DFT results

At the r2SCAN+rVV10 level, Bi_4 cluster adsorbed on Ti(0001) (lowest form found, unreacted with the surface) (remark: this method missed its lab check; the slab's magnetism may be an artefact) shows an average adatom–adatom binding energy per atom of the cluster, isolated-adatom reference (positive = attractive) of 0.02 eV and an average energy per atom needed to remove all atoms of the cluster from the surface to vacuum as free atoms of 4.11 eV.

According to ωB97X-D3(BJ), gaseous NbCl5(CO)⁻ (doublet, anion of: carbonylpentachloroniobium) has a Hirshfeld charge of the niobium atom of 0.53 e, a Hirshfeld q_min(Cl) of -0.36 e, a most positive Hirshfeld charge on a single Cl atom of -0.27 e, a Hirshfeld partial charge on the carbonyl (CO) ligand of 0.02 e, a Hirshfeld spin population on the Nb atom of 0.73 and a minimum stockholder (Hirshfeld) spin population at an individual Cl atom of 0.00.

According to r2SCAN+rVV10, monoclinic (P21/c) Hf0.5Zr0.5O2 with La on 6.25% of the cation sites, Al on 6.25% of the cation sites and compensating vacancies on 3.12% of the O sites (stress-free, one quasi-random Hf14Zr14La2Al2O62 cell) has an ECN of La of 6.9, a mean bond length around La of 2.401 angstrom, an ECN of Hf of 6.5, a mean bond length around Hf of 2.119 angstrom, an ECN of Zr of 6.5 and a mean bond length around Zr of 2.139 angstrom.

According to r2SCAN+rVV10 on rescaled rev-vdW-DF2 geometries, Mg substituting for one Si atom at a depth of 1.9 Å in Si-terminated NbSi2(10-12) (remark: the same calculation in rev-vdW-DF2 missed its lab check on pure metals) has a substitutional energy of Mg at the Si site (μ_Mg and μ_Si from the pure solids) of 2.04 eV and a solute segregation energy (zero at the corresponding site 4.1 Å deep, negative where this site is more stable) of 0.39 eV.

At the transition-state theory on optB88-vdW//r2SCAN+rVV10 level, HfCl4 adsorbed on bare TiC(100) surface (1.21 nm² cell, gas at 10 Pa) (remark: not checked against measurements) shows a log10 of the equilibrium site occupancy (fraction of sites) by the intact molecule at 250 °C, neglecting reactions of 0.0.

At the r2SCAN + Boltzmann transport with a constant mean free path level, ZrCuSiP (P4/nmm, no. 129) (r2SCAN structure) (remark: this method missed its lab check; the bands' parts of the mean Hall coefficient nearly cancel, so unequal scattering could change even its sign; so anisotropic that a polycrystal's value can lie far from the mean) shows a Hall carrier density at 295 K from the absolute value of the average Hall coefficient of 0.750 ×10²² cm⁻³ and a carrier Hall mobility normalised to a mean free path of 1 nm at 295 K of 2.61 cm2/V·s.

According to PBE0-D3(BJ)//ωB97X-D3(BJ), the gas-phase ion-pair formation e⁻ + Ni(EtCp)F → Ni(EtCp)⁺ + F⁻ + e⁻ (remark: not checked against measurements; a ground state's spin is unsure) has a thermodynamic threshold (T = 0 K) of 8.52 eV.

According to r2SCAN+rVV10, the 180° (100) domain wall of tetragonal PbTiO3 (held at its room-temperature lattice) (remark: not checked against measurements) has a theoretical band gap (of a single domain, on the supercell's k-mesh) of 2.03 eV, a theoretical band gap (with the walls, on the supercell's k-mesh) of 2.10 eV, a VBM position relative to the single-domain VBM of -0.05 eV and an E_c − E_c(single domain) of 0.02 eV.

At the r2SCAN meta-GGA level, interstitial molecular O2 in amorphous indium zinc oxide (In:Zn = 2:1) (charge -2, as a peroxide ion, with O bonded to Zn at 1.93 Å, Zn at 1.98 Å, In at 2.51 Å, and O bonded to In at 2.15 Å, In at 2.20 Å) (remark: a learned potential made the glass) shows an internuclear separation of the bonded O–O pair of 1.481 angstrom, an ω_max of the defect (harmonic, host fixed) of 889 cm-1 and a mean QTAIM charge of those O atoms of -0.71 e.

At the harmonic transition-state theory on r2SCAN+rVV10//rev-vdW-DF2 level, the reaction RuCp2* → Ru(Cp)* + (Cp)* on Ru(0001) precovered with 7.5 NH per nm² (1.59 nm² cell) (remark: the same calculation in rev-vdW-DF2 missed its lab check on clean surfaces' barriers; the barrier may be too high, as the path starts above the reactants' lowest state; DFT didn't follow the whole path; may be too fast, as any rise to the separated fragments isn't counted) shows a log10(k_1/s⁻¹), forward step, T = 200 °C of -6.5, a log10(k_1/s⁻¹), forward step, T = 300 °C of -3.2, a log10(k_1/s⁻¹), forward step, T = 400 °C of -0.9 and a decadic logarithm of the reactive sticking coefficient at 300 °C in the absence of blocking by the layer of -11.0.

At the HSE06 on r2SCAN geometries level, a Ga atom (neighbours O at 1.83, 1.86, 1.86 and 1.86 Å; nearest metal In at 2.99 Å; 4.88 Å from the defect) at an O vacancy (charge +1; the missing O was bonded to 2 In and 1 Ga; nearest metals In at 1.8 Å, Ga at 2.0 Å, Zn at 3.0 Å, In at 3.1 Å and Ga at 3.4 Å) in amorphous InGaZnO4 with a low mass density of 4.75 g cm⁻³ (remark: not checked against measurements; a learned potential made the glass; this method's Ga and In couplings were 30 to 70% too small in two measured radicals; the isotropic part lacks core polarization; this form is never the stable one in HSE06) shows a ⁶⁹Ga Fermi-contact hyperfine constant of 23.6 MHz, a ⁶⁹Ga principal HFCC (smallest in magnitude) of 21.6 MHz, a principal ⁶⁹Ga hyperfine coupling constant of intermediate magnitude of 21.9 MHz and a ⁶⁹Ga hyperfine principal value (largest in magnitude) of 27.1 MHz.

According to HSE06 hybrid DFT, defect complex of an oxygen vacancy and an added nitrogen atom near the a-Al2O3/a-InGaZnO4 heterointerface (6.4 Å into the amorphous InGaZnO4 from interface 1) (remark: one site in one model; not checked against measurements) has an energy released on binding a free N atom, with the defect in charge state 0 both before and after of 3.08 eV.

At the PBEsol ΔSCF on r2SCAN+rVV10 geometries level, a surface N atom (bonded to 2 H and Si, and to Al of the adsorbate; donating an H bond to N; level with the adsorbate-free surface's top heavy atom) beside intact adsorbed AlEt3 on NH2- and NH-covered beta-phase Si3N4(0001) (6.0 and 6.0 per nm², respectively) (coverage 0.67 per nm²) (remark: its lab check passed, but had no case like this) shows an E_B(N 1s) (adsorbate-free surface E_vac = 0, calibrated to one experimental line) of 402.61 eV and a ΔE_B(N 1s) relative to the substrate line of 2.06 eV.

At the HSE06-D3(BJ)//r2SCAN+rVV10 level, the reaction Ni(CF3COO)2* → Ni vacancy + Ni(CF3COO)2(g) at a top Ni atom (originally bonded to 5 Cl) on NiCl2 (10-14) surface (1.44 nm² cell) (remark: not checked against measurements; another spin state is close in energy) shows an etch product desorption energy of 2.88 eV.

At the vdW-DF2 level, SiF2(ads) on clean Mo(110) (coverage 0.89 per nm², intact) (remark: the same calculation in r2SCAN+rVV10 missed its lab check) shows an electronic adsorption energy ΔE_ads, exothermic negative of -1.68 eV.

At the r2SCAN on r2SCAN+rVV10 geometries level, a C atom (bonded to H and 2 C, and to Si of the surface; one of 2 alike) of intact adsorbed MgCp2 on bare (100)-oriented silicon surface with asymmetric dimers in a primitive (2×2) pattern (coverage 0.85 per nm²) (remark: partly dissociated, with a bond stretched by over 18%) shows an initial-state Bader charge of C (no core hole) of -0.55 e, a Bader charge on core-ionised C, counting the hole's positive charge of -1.40 e and an extra electrons in the adsorbate's Bader volumes with the core hole relative to the ground state (overestimate of charge transfer) of 0.31.

According to RPBE//rev-vdW-DF2, the reaction CH3OH* → CH3* + OH* on Rh(111) precovered with 1.9 acac per nm² (1.57 nm² cell, acac: acetylacetonate) has an energy barrier for the surface reaction from the adsorbed initial state of 2.02 eV, an E_TS − E(separately adsorbed products) of 1.83 eV and an apparent activation energy relative to the gas-phase reactant of 1.98 eV.

According to r2SCAN+rVV10 with HSE06 band edges, a Sn atom occupying a Se lattice site (Sn_{Se}) in α-germanium selenide (remark: a charge may not be stable; such peaks were too low in GaN) has an emission maximum assuming radiative hole capture by a center of charge -1 of 0.57 eV.

At the r2SCAN + Landauer transport level, O in the Σ = 5 (210) symmetric tilt boundary of fcc Cu, tilt axis [001] (interstitial, 1.17 solute atoms per nm²) (remark: this method missed its lab check on pure metals' clean boundaries) shows a ΔRA relative to the clean boundary of 0.127 fΩ m², a Sharvin-corrected specific resistance of 0.269 fΩ m², a 1 − T̄ (T̄ = mean electron transmission probability) of 23.8 % and an area-normalised Landauer conductance, G/A of 0.8825 ×10¹⁵ S/m².

According to PBE0-D3(BJ)//ωB97X-D3(BJ), the reactant complex of the gas-phase reaction Hf(N(CH3)2)3Cp + SiH3NHSiH3 → Hf(N(SiH3)2)(N(CH3)2)3 + CpH (singlet; second reactant: a molecular model of an imide bridge; surface modeled: silicon nitride) (remark: not checked against measurements) has an enthalpy at 298 K with respect to the infinitely separated reactants of -34.9 kJ mol⁻¹.

According to RPBE, the (31-41) twin boundary of WC-structured TaN (remark: not checked against measurements) has an interfacial energy of the grain boundary of 2.736 J m-2.

At the DFT (PBEsol) level, migration of the Na interstitial in sinoite (disilicon dinitride oxide) (path: the lowest for long-range travel along one line, charge +1) (remark: not checked against measurements) shows a migration energy ΔE_m of 0.50 eV, a migration volume (positive if pressure raises the barrier) of 4.4 Å³, a slope of migration energy vs. tensile biaxial strain in the (001) plane of -50 meV/% and a change in migration barrier per unit tensile strain, uniaxial stress along [100] of 14 meV/%.

According to r2SCAN+rVV10, Fe_4 on single-layer WSe2 (lowest flat-lying form) (remark: the flat form isn't level) has a shortest Fe-Fe distance in the cluster of 2.29 angstrom, a shortest distance to a surface Se atom of 2.34 angstrom, a total Bader charge of the cluster of 0.85 e, a net spin magnetization of the cluster by Hirshfeld partitioning of 12.1 μB and a cluster/support interaction energy with the isolated cluster kept at its adsorbed geometry (positive for attraction) of 2.22 eV.

At the ωB97M-V//ωB97X-D3(BJ) level, the gas-phase dissociative electron attachment e⁻ + CF2=C=CF2 → C3F3 + F⁻ (parent molecule: tetrafluoroallene) (remark: not checked against measurements) shows a thermodynamic threshold (T = 0 K) of 1.80 eV.

According to r2SCAN ΔSCF, an In atom (with a share of the trapped electrons; neighbours O at 2.11, 2.20, 2.24 and 2.31 Å; nearest metal In at 2.71 Å; 4.65 Å from the defect) at an O vacancy holding one H (charge -1; as H on metal; the missing O was bonded to 2 In and 2 Ga; nearest metals Ga at 2.0 Å, In at 2.2 Å, In at 2.4 Å, Ga at 2.5 Å and Ga at 3.3 Å) in amorphous indium-gallium oxide (3:1 In:Ga) (remark: not checked against measurements; a learned potential made the glass; it may ionize in a larger cell; metals trap two of the electrons, and in HSE06 such forms are almost never as stable as charge +1; includes a lasting rearrangement of the glass; without the cell's charged background, about 0.2 eV higher per unit of positive charge) has a ΔBE(In 3d) relative to the In mean in the defect-free film of -0.79 eV.

According to DD-PBE0, interstitial O in amorphous In-Ga-Zn oxide (In:Ga:Zn = 1:2:1) (at a site where it rests at charge 0 as a peroxide ion, with O bonded to Ga at 1.91 Å, Ga at 2.11 Å, and O bonded to Ga at 1.95 Å, Zn at 2.03 Å, Fermi level at the conduction band minimum, against ½O2) (remark: a learned potential made the glass; not checked against measurements, and a related check on crystals missed; one site in one model) has a formation energy of the defect in the 0 charge state of 0.71 eV.

According to scalar-relativistic PBE0, a free pair of neutral lanthanum and tungsten atoms (lowest electronic state found, spin-unrestricted) (remark: unlike r2SCAN's) has a difference between the numbers of majority- and minority-spin electrons at 1.8 Å of 3 and a difference between the numbers of majority- and minority-spin electrons at 2 Å of 3.

At the r2SCAN+rVV10 level, MoO2Cl2 adsorbed on a full inhibitor layer of trimethoxy(propyl)silane (bound by Si(nPr)(OMe)3 + H* → SiC5H13O2* + CH4O; 2.0 per nm²) on non-crystalline TiO2 with 4.1 surface OH groups per square nanometer (1.46 nm² cell) (remark: one patch of a glass that a learned potential made) shows a shortest adsorbate–surface Cl–H distance (Cl of the adsorbate, H of the surface) of 2.59 angstrom, a shortest adsorbate–surface Cl–Ti distance (Cl of the adsorbate, Ti of the surface) of 2.58 angstrom, a shortest adsorbate–surface Mo–O distance (Mo of the adsorbate, O of the surface) of 2.02 angstrom, a vertical distance of the precursor's Mo above the undisturbed layer's highest heavy atom of -4.0 angstrom and a sum of the Bader net atomic charges over the adsorbed molecule of -0.16 e.

At the HSE06 (partly with r2SCAN force constants) + T-matrix and Boltzmann transport level, a C atom occupying an Al lattice site (C_{Al}) in zinc-blende aluminum phosphide (F-43m, no. 216) (charge +1, no free-carrier scattering, 1e20 defects/cm³, 300 K, relaxation-time approximation) (remark: the same calculation in r2SCAN missed its lab check on dopants that give free carriers; the defect's scattering is probably a little low) shows a ν at 50% cumulative κ_L of 2.3 THz and a Λ_ph at 50% cumulative κ_ph of 430 nm.

At the r2SCAN meta-GGA level, antipolar o-HfO2 (Pbca) with 6.25% Y cation substitution compensated by 1.56% vacancies on the O sublattice (stress-free, one quasi-random Hf30Y2O63 cell) shows a smallest pseudocubic lattice constant of 5.039 angstrom, an intermediate pseudo-cubic cell parameter of 5.084 angstrom and a longest edge of the pseudocubic cell of 5.245 angstrom.

According to r2SCAN meta-GGA, an In atom (bonded to 5 O; 3.83 Å from the defect) at an O vacancy holding one H (charge +1; as H on metal; the missing O was bonded to 2 In, 1 Ga and 1 Zn; nearest metals Ga at 1.9 Å, In at 2.4 Å, In at 2.5 Å, Zn at 2.6 Å and In at 3.4 Å) in amorphous InGaZnO_x (In/Ga/Zn molar ratio 3/1/1) (remark: not checked against measurements; a learned potential made the glass; without the cell's charged background, about 0.2 eV higher per unit of positive charge; with the core hole its sign may differ) has an initial-state In 1s core-level shift (CLS) from the mean In binding energy in the defect-free film of -0.07 eV and an initial-state In 1s core-level binding energy shift relative to the same atom in the defect-free structure of 0.27 eV.

According to r2SCAN+rVV10, the reaction Si-N + NH3 → Si-NH2 + H-N of one molecule with one Si-N bond in a-SiOCN containing 11 at.% H (Si40O40N18C10H14 cell) (at one 1.77 Å bond picked as typical, with the attacked Si bonded to 1 O, 2 N and 1 C, and the leaving N to 3 Si at angles of 107° and 122° to the bond) (remark: the glass is a bond-switching model; leaves out any barrier to the bond's final parting) has a zero-point vibrational energy (ZPVE) correction to the saddle-point energy relative to the free molecule and the gas-free glass of 0.03 eV.